{"formula": "HgSbAs(11-20)", "sg": "#156", "case": "15.8 Å film", "xc": "r²SCAN+SOC", "workfunction [eV]": 4.29}
{"formula": "Nb2Co3Ag(010)", "sg": "#40", "case": "4.1 Å film", "xc": "PBEsol", "workfunction [eV]": 4.19}
{"formula": "Ir2In3(0001)", "sg": "#164", "case": "22.0 Å film", "xc": "v2-sregTM", "workfunction [eV]": 4.33}
{"formula": "Ta8Ni", "sg": "I4/mmm", "case": "(100) surface, 9.5 Å film", "xc": "HSEsol", "workfunction [eV]": 3.84}
{"formula": "HfFe4Ge2(100)", "sg": "#136", "case": "10.4 Å film", "xc": "HSE06", "workfunction [eV]": 4.34}
{"formula": "CmAs", "sg": "Fm-3m", "case": "(001) surface, 14.5 Å film", "xc": "PBEsol", "workfunction [eV]": 3.91}
{"formula": "Y3Sc2", "case": "(001) film, about 8 Å thick ({11-21} on the underlying hexagonal axes)", "xc": "HSE06", "workfunction [eV]": 3.19}
{"formula": "CuAl2AsSe2", "sg": "I-4m2", "case": "(100) surface, 9.9 Å film", "xc": "PBEsol", "remark": "doubtful", "workfunction [eV]": 4.66}